gaseous BCl2(PH3), name: dichloro(phosphine)boron / binary-encounter-Bethe (BEB) theory on Hartree-Fock orbitals with an ωB97M-V threshold (remark: not checked against measurements) / electron-impact ionization rate constant (Maxwellian EEDF, T_e = 2 eV): 9e-16 m³/s / electron-impact ionization rate constant (Maxwellian EEDF, T_e = 3 eV): 4.6e-15 m³/s / electron-impact ionization rate constant (Maxwellian EEDF, T_e = 5 eV): 2.2e-14 m³/s / electron-impact ionization rate constant (Maxwellian EEDF, T_e = 10 eV): 1e-13 m³/s
gaseous Cd(OH)2, name: dihydroxocadmium / binary-encounter-Bethe (BEB) theory on Hartree-Fock orbitals with an ωB97M-V threshold (remark: not checked against measurements) / electron-impact ionization rate constant (Maxwellian EEDF, T_e = 2 eV): 1.3e-16 m³/s / electron-impact ionization rate constant (Maxwellian EEDF, T_e = 3 eV): 1.2e-15 m³/s / electron-impact ionization rate constant (Maxwellian EEDF, T_e = 5 eV): 8.2e-15 m³/s / electron-impact ionization rate constant (Maxwellian EEDF, T_e = 10 eV): 4.6e-14 m³/s
gaseous FeMe2, name: dimethyliron / binary-encounter-Bethe (BEB) theory on Hartree-Fock orbitals with an ωB97M-V threshold (remark: not checked against measurements; Hartree-Fock's electronic state may differ from DFT's) / electron-impact ionization rate constant (Maxwellian EEDF, T_e = 2 eV): 2.9e-16 m³/s / electron-impact ionization rate constant (Maxwellian EEDF, T_e = 3 eV): 2.2e-15 m³/s / electron-impact ionization rate constant (Maxwellian EEDF, T_e = 5 eV): 1.4e-14 m³/s / electron-impact ionization rate constant (Maxwellian EEDF, T_e = 10 eV): 7e-14 m³/s
gaseous Y(NH2)3, name: triamidoyttrium / binary-encounter-Bethe (BEB) theory on Hartree-Fock orbitals with an ωB97M-V threshold (remark: not checked against measurements; Hartree-Fock's electronic state may differ from DFT's) / electron-impact ionization rate constant (Maxwellian EEDF, T_e = 2 eV): 5.4e-16 m³/s / electron-impact ionization rate constant (Maxwellian EEDF, T_e = 3 eV): 3.7e-15 m³/s / electron-impact ionization rate constant (Maxwellian EEDF, T_e = 5 eV): 2e-14 m³/s / electron-impact ionization rate constant (Maxwellian EEDF, T_e = 10 eV): 9.4e-14 m³/s
gaseous SnH2(NH3), name: amminedihydridotin / binary-encounter-Bethe (BEB) theory on Hartree-Fock orbitals with an ωB97M-V threshold (remark: not checked against measurements) / electron-impact ionization rate constant (Maxwellian EEDF, T_e = 2 eV): 1.1e-15 m³/s / electron-impact ionization rate constant (Maxwellian EEDF, T_e = 3 eV): 5.6e-15 m³/s / electron-impact ionization rate constant (Maxwellian EEDF, T_e = 5 eV): 2.4e-14 m³/s / electron-impact ionization rate constant (Maxwellian EEDF, T_e = 10 eV): 8.9e-14 m³/s
gaseous AlMe2(OAc), name: (acetato)dimethylaluminium / binary-encounter-Bethe (BEB) theory on Hartree-Fock orbitals with an ωB97M-V threshold (remark: not checked against measurements) / electron-impact ionization rate constant (Maxwellian EEDF, T_e = 2 eV): 2.4e-16 m³/s / electron-impact ionization rate constant (Maxwellian EEDF, T_e = 3 eV): 2.2e-15 m³/s / electron-impact ionization rate constant (Maxwellian EEDF, T_e = 5 eV): 1.6e-14 m³/s / electron-impact ionization rate constant (Maxwellian EEDF, T_e = 10 eV): 9.3e-14 m³/s
gaseous SiMeBr2, name: dibromo(methyl)silicon / binary-encounter-Bethe (BEB) theory on Hartree-Fock orbitals with an ωB97M-V threshold (remark: not checked against measurements) / electron-impact ionization rate constant (Maxwellian EEDF, T_e = 2 eV): 5e-16 m³/s / electron-impact ionization rate constant (Maxwellian EEDF, T_e = 3 eV): 3.7e-15 m³/s / electron-impact ionization rate constant (Maxwellian EEDF, T_e = 5 eV): 2.2e-14 m³/s / electron-impact ionization rate constant (Maxwellian EEDF, T_e = 10 eV): 1.1e-13 m³/s
gaseous POI, name: iodooxophosphorus / binary-encounter-Bethe (BEB) theory on Hartree-Fock orbitals with an ωB97M-V threshold (remark: not checked against measurements) / electron-impact ionization rate constant (Maxwellian EEDF, T_e = 2 eV): 3.4e-16 m³/s / electron-impact ionization rate constant (Maxwellian EEDF, T_e = 3 eV): 2.6e-15 m³/s / electron-impact ionization rate constant (Maxwellian EEDF, T_e = 5 eV): 1.6e-14 m³/s / electron-impact ionization rate constant (Maxwellian EEDF, T_e = 10 eV): 7.3e-14 m³/s
gaseous Cu(OiPr), name: isopropoxocopper / binary-encounter-Bethe (BEB) theory on Hartree-Fock orbitals with an ωB97M-V threshold (remark: not checked against measurements; Hartree-Fock's electronic state may differ from DFT's) / electron-impact ionization rate constant (Maxwellian EEDF, T_e = 2 eV): 4.7e-16 m³/s / electron-impact ionization rate constant (Maxwellian EEDF, T_e = 3 eV): 3e-15 m³/s / electron-impact ionization rate constant (Maxwellian EEDF, T_e = 5 eV): 1.7e-14 m³/s / electron-impact ionization rate constant (Maxwellian EEDF, T_e = 10 eV): 8.2e-14 m³/s
gaseous TiMe2, name: dimethyltitanium / binary-encounter-Bethe (BEB) theory on Hartree-Fock orbitals with an ωB97M-V threshold (remark: not checked against measurements; Hartree-Fock's electronic state may differ from DFT's) / electron-impact ionization rate constant (Maxwellian EEDF, T_e = 2 eV): 6.9e-16 m³/s / electron-impact ionization rate constant (Maxwellian EEDF, T_e = 3 eV): 3.9e-15 m³/s / electron-impact ionization rate constant (Maxwellian EEDF, T_e = 5 eV): 2e-14 m³/s / electron-impact ionization rate constant (Maxwellian EEDF, T_e = 10 eV): 8.7e-14 m³/s
gaseous AlCl2(OMe), name: dichloro(methoxo)aluminium / binary-encounter-Bethe (BEB) theory on Hartree-Fock orbitals with an ωB97M-V threshold (remark: not checked against measurements) / electron-impact ionization rate constant (Maxwellian EEDF, T_e = 2 eV): 1.9e-16 m³/s / electron-impact ionization rate constant (Maxwellian EEDF, T_e = 3 eV): 1.9e-15 m³/s / electron-impact ionization rate constant (Maxwellian EEDF, T_e = 5 eV): 1.5e-14 m³/s / electron-impact ionization rate constant (Maxwellian EEDF, T_e = 10 eV): 8.3e-14 m³/s
gaseous SnCl3(OCH2CF3), name: trichloro(2,2,2-trifluoroethoxo)tin / binary-encounter-Bethe (BEB) theory on Hartree-Fock orbitals with an ωB97M-V threshold (remark: not checked against measurements) / electron-impact ionization rate constant (Maxwellian EEDF, T_e = 2 eV): 1.9e-16 m³/s / electron-impact ionization rate constant (Maxwellian EEDF, T_e = 3 eV): 2.1e-15 m³/s / electron-impact ionization rate constant (Maxwellian EEDF, T_e = 5 eV): 1.7e-14 m³/s / electron-impact ionization rate constant (Maxwellian EEDF, T_e = 10 eV): 1.1e-13 m³/s
gaseous BMe(NH3), name: ammine(methyl)boron / binary-encounter-Bethe (BEB) theory on Hartree-Fock orbitals with an ωB97M-V threshold (remark: not checked against measurements) / electron-impact ionization rate constant (Maxwellian EEDF, T_e = 2 eV): 1.8e-15 m³/s / electron-impact ionization rate constant (Maxwellian EEDF, T_e = 3 eV): 7.2e-15 m³/s / electron-impact ionization rate constant (Maxwellian EEDF, T_e = 5 eV): 2.6e-14 m³/s / electron-impact ionization rate constant (Maxwellian EEDF, T_e = 10 eV): 8.8e-14 m³/s
gaseous Se(OMe), name: methoxoselenium / binary-encounter-Bethe (BEB) theory on Hartree-Fock orbitals with an ωB97M-V threshold (remark: not checked against measurements) / electron-impact ionization rate constant (Maxwellian EEDF, T_e = 2 eV): 3.1e-16 m³/s / electron-impact ionization rate constant (Maxwellian EEDF, T_e = 3 eV): 2.1e-15 m³/s / electron-impact ionization rate constant (Maxwellian EEDF, T_e = 5 eV): 1.2e-14 m³/s / electron-impact ionization rate constant (Maxwellian EEDF, T_e = 10 eV): 5.9e-14 m³/s
gaseous SnEt3, name: triethyltin / binary-encounter-Bethe (BEB) theory on Hartree-Fock orbitals with an ωB97M-V threshold (remark: not checked against measurements) / electron-impact ionization rate constant (Maxwellian EEDF, T_e = 2 eV): 1.1e-15 m³/s / electron-impact ionization rate constant (Maxwellian EEDF, T_e = 3 eV): 6.2e-15 m³/s / electron-impact ionization rate constant (Maxwellian EEDF, T_e = 5 eV): 3.3e-14 m³/s / electron-impact ionization rate constant (Maxwellian EEDF, T_e = 10 eV): 1.6e-13 m³/s
gaseous MoBr3, name: molybdenum tribromide / binary-encounter-Bethe (BEB) theory on Hartree-Fock orbitals with an ωB97M-V threshold (remark: not checked against measurements; Hartree-Fock's electronic state may differ from DFT's) / electron-impact ionization rate constant (Maxwellian EEDF, T_e = 2 eV): 4.8e-16 m³/s / electron-impact ionization rate constant (Maxwellian EEDF, T_e = 3 eV): 3.9e-15 m³/s / electron-impact ionization rate constant (Maxwellian EEDF, T_e = 5 eV): 2.5e-14 m³/s / electron-impact ionization rate constant (Maxwellian EEDF, T_e = 10 eV): 1.2e-13 m³/s
gaseous ZnMeBr, name: bromo(methyl)zinc / binary-encounter-Bethe (BEB) theory on Hartree-Fock orbitals with an ωB97M-V threshold (remark: not checked against measurements) / electron-impact ionization rate constant (Maxwellian EEDF, T_e = 2 eV): 3.5e-16 m³/s / electron-impact ionization rate constant (Maxwellian EEDF, T_e = 3 eV): 2.8e-15 m³/s / electron-impact ionization rate constant (Maxwellian EEDF, T_e = 5 eV): 1.7e-14 m³/s / electron-impact ionization rate constant (Maxwellian EEDF, T_e = 10 eV): 7.9e-14 m³/s
gaseous PbS, name: lead monosulfide / binary-encounter-Bethe (BEB) theory on Hartree-Fock orbitals with an ωB97M-V threshold (remark: not checked against measurements; too low, as an outer core shell is left out) / electron-impact ionization rate constant (Maxwellian EEDF, T_e = 2 eV): 9.2e-16 m³/s / electron-impact ionization rate constant (Maxwellian EEDF, T_e = 3 eV): 5.5e-15 m³/s / electron-impact ionization rate constant (Maxwellian EEDF, T_e = 5 eV): 2.6e-14 m³/s / electron-impact ionization rate constant (Maxwellian EEDF, T_e = 10 eV): 9.6e-14 m³/s
gaseous GeF4(PMe3), name: tetrafluoro(trimethylphosphine)germanium / binary-encounter-Bethe (BEB) theory on Hartree-Fock orbitals with an ωB97M-V threshold (remark: not checked against measurements) / electron-impact ionization rate constant (Maxwellian EEDF, T_e = 2 eV): 1.2e-16 m³/s / electron-impact ionization rate constant (Maxwellian EEDF, T_e = 3 eV): 1.3e-15 m³/s / electron-impact ionization rate constant (Maxwellian EEDF, T_e = 5 eV): 1.2e-14 m³/s / electron-impact ionization rate constant (Maxwellian EEDF, T_e = 10 eV): 8.1e-14 m³/s
gaseous MoH(CO), name: carbonylhydridomolybdenum / binary-encounter-Bethe (BEB) theory on Hartree-Fock orbitals with an ωB97M-V threshold (remark: not checked against measurements; Hartree-Fock's electronic state may differ from DFT's) / electron-impact ionization rate constant (Maxwellian EEDF, T_e = 2 eV): 6e-16 m³/s / electron-impact ionization rate constant (Maxwellian EEDF, T_e = 3 eV): 3.6e-15 m³/s / electron-impact ionization rate constant (Maxwellian EEDF, T_e = 5 eV): 1.8e-14 m³/s / electron-impact ionization rate constant (Maxwellian EEDF, T_e = 10 eV): 7.3e-14 m³/s
gaseous TiCl2Br, name: bromodichlorotitanium / binary-encounter-Bethe (BEB) theory on Hartree-Fock orbitals with an ωB97M-V threshold (remark: not checked against measurements; its ionization threshold is unsure; Hartree-Fock's electronic state may differ from DFT's) / electron-impact ionization rate constant (Maxwellian EEDF, T_e = 2 eV): 3.7e-16 m³/s / electron-impact ionization rate constant (Maxwellian EEDF, T_e = 3 eV): 3e-15 m³/s / electron-impact ionization rate constant (Maxwellian EEDF, T_e = 5 eV): 1.9e-14 m³/s / electron-impact ionization rate constant (Maxwellian EEDF, T_e = 10 eV): 9.8e-14 m³/s
gaseous pyridine / binary-encounter-Bethe (BEB) theory on Hartree-Fock orbitals with an ωB97M-V threshold (remark: not checked against measurements) / electron-impact ionization rate constant (Maxwellian EEDF, T_e = 2 eV): 2.9e-16 m³/s / electron-impact ionization rate constant (Maxwellian EEDF, T_e = 3 eV): 2.3e-15 m³/s / electron-impact ionization rate constant (Maxwellian EEDF, T_e = 5 eV): 1.5e-14 m³/s / electron-impact ionization rate constant (Maxwellian EEDF, T_e = 10 eV): 7.7e-14 m³/s
gaseous SiClI3, name: chlorotriiodosilane / binary-encounter-Bethe (BEB) theory on Hartree-Fock orbitals with an ωB97M-V threshold (remark: not checked against measurements) / electron-impact ionization rate constant (Maxwellian EEDF, T_e = 2 eV): 7.9e-16 m³/s / electron-impact ionization rate constant (Maxwellian EEDF, T_e = 3 eV): 6.2e-15 m³/s / electron-impact ionization rate constant (Maxwellian EEDF, T_e = 5 eV): 3.7e-14 m³/s / electron-impact ionization rate constant (Maxwellian EEDF, T_e = 10 eV): 1.7e-13 m³/s
gaseous GeCl2(OiPr), name: dichloro(isopropoxo)germanium / binary-encounter-Bethe (BEB) theory on Hartree-Fock orbitals with an ωB97M-V threshold (remark: not checked against measurements) / electron-impact ionization rate constant (Maxwellian EEDF, T_e = 2 eV): 2.8e-16 m³/s / electron-impact ionization rate constant (Maxwellian EEDF, T_e = 3 eV): 2.6e-15 m³/s / electron-impact ionization rate constant (Maxwellian EEDF, T_e = 5 eV): 1.9e-14 m³/s / electron-impact ionization rate constant (Maxwellian EEDF, T_e = 10 eV): 1.1e-13 m³/s
gaseous SbF4, name: antimony tetrafluoride / binary-encounter-Bethe (BEB) theory on Hartree-Fock orbitals with an ωB97M-V threshold (remark: not checked against measurements) / electron-impact ionization rate constant (Maxwellian EEDF, T_e = 2 eV): 2.2e-17 m³/s / electron-impact ionization rate constant (Maxwellian EEDF, T_e = 3 eV): 2.7e-16 m³/s / electron-impact ionization rate constant (Maxwellian EEDF, T_e = 5 eV): 3e-15 m³/s / electron-impact ionization rate constant (Maxwellian EEDF, T_e = 10 eV): 2.5e-14 m³/s
gaseous SiFCl2I, name: dichlorofluoroiodosilane / binary-encounter-Bethe (BEB) theory on Hartree-Fock orbitals with an ωB97M-V threshold (remark: not checked against measurements) / electron-impact ionization rate constant (Maxwellian EEDF, T_e = 2 eV): 3.5e-16 m³/s / electron-impact ionization rate constant (Maxwellian EEDF, T_e = 3 eV): 3e-15 m³/s / electron-impact ionization rate constant (Maxwellian EEDF, T_e = 5 eV): 1.9e-14 m³/s / electron-impact ionization rate constant (Maxwellian EEDF, T_e = 10 eV): 9.9e-14 m³/s
gaseous MoO(NMe2), name: (dimethylamido)oxomolybdenum / binary-encounter-Bethe (BEB) theory on Hartree-Fock orbitals with an ωB97M-V threshold (remark: not checked against measurements; Hartree-Fock's electronic state may differ from DFT's) / electron-impact ionization rate constant (Maxwellian EEDF, T_e = 2 eV): 6.3e-16 m³/s / electron-impact ionization rate constant (Maxwellian EEDF, T_e = 3 eV): 3.7e-15 m³/s / electron-impact ionization rate constant (Maxwellian EEDF, T_e = 5 eV): 2e-14 m³/s / electron-impact ionization rate constant (Maxwellian EEDF, T_e = 10 eV): 9.3e-14 m³/s
gaseous ZrCl3(NEt2), name: trichloro(diethylamido)zirconium / binary-encounter-Bethe (BEB) theory on Hartree-Fock orbitals with an ωB97M-V threshold (remark: not checked against measurements; Hartree-Fock's electronic state may differ from DFT's) / electron-impact ionization rate constant (Maxwellian EEDF, T_e = 2 eV): 4e-16 m³/s / electron-impact ionization rate constant (Maxwellian EEDF, T_e = 3 eV): 3.8e-15 m³/s / electron-impact ionization rate constant (Maxwellian EEDF, T_e = 5 eV): 2.8e-14 m³/s / electron-impact ionization rate constant (Maxwellian EEDF, T_e = 10 eV): 1.6e-13 m³/s
gaseous IrH, name: iridium monohydride / binary-encounter-Bethe (BEB) theory on Hartree-Fock orbitals with an ωB97M-V threshold (remark: not checked against measurements; Hartree-Fock's electronic state may differ from DFT's) / electron-impact ionization rate constant (Maxwellian EEDF, T_e = 2 eV): 4.2e-16 m³/s / electron-impact ionization rate constant (Maxwellian EEDF, T_e = 3 eV): 2.9e-15 m³/s / electron-impact ionization rate constant (Maxwellian EEDF, T_e = 5 eV): 1.5e-14 m³/s / electron-impact ionization rate constant (Maxwellian EEDF, T_e = 10 eV): 6.6e-14 m³/s
gaseous WCl2(NH2), name: amidodichlorotungsten / binary-encounter-Bethe (BEB) theory on Hartree-Fock orbitals with an ωB97M-V threshold (remark: not checked against measurements; Hartree-Fock's electronic state may differ from DFT's) / electron-impact ionization rate constant (Maxwellian EEDF, T_e = 2 eV): 3.9e-16 m³/s / electron-impact ionization rate constant (Maxwellian EEDF, T_e = 3 eV): 3e-15 m³/s / electron-impact ionization rate constant (Maxwellian EEDF, T_e = 5 eV): 1.9e-14 m³/s / electron-impact ionization rate constant (Maxwellian EEDF, T_e = 10 eV): 9.7e-14 m³/s
gaseous CoI, name: cobalt monoiodide / binary-encounter-Bethe (BEB) theory on Hartree-Fock orbitals with an ωB97M-V threshold (remark: not checked against measurements; Hartree-Fock's electronic state may differ from DFT's) / electron-impact ionization rate constant (Maxwellian EEDF, T_e = 2 eV): 6.6e-16 m³/s / electron-impact ionization rate constant (Maxwellian EEDF, T_e = 3 eV): 4.2e-15 m³/s / electron-impact ionization rate constant (Maxwellian EEDF, T_e = 5 eV): 2.1e-14 m³/s / electron-impact ionization rate constant (Maxwellian EEDF, T_e = 10 eV): 8.4e-14 m³/s
gaseous AlH2(OiPr), name: dihydrido(isopropoxo)aluminium / binary-encounter-Bethe (BEB) theory on Hartree-Fock orbitals with an ωB97M-V threshold (remark: not checked against measurements) / electron-impact ionization rate constant (Maxwellian EEDF, T_e = 2 eV): 2.1e-16 m³/s / electron-impact ionization rate constant (Maxwellian EEDF, T_e = 3 eV): 2e-15 m³/s / electron-impact ionization rate constant (Maxwellian EEDF, T_e = 5 eV): 1.5e-14 m³/s / electron-impact ionization rate constant (Maxwellian EEDF, T_e = 10 eV): 8.5e-14 m³/s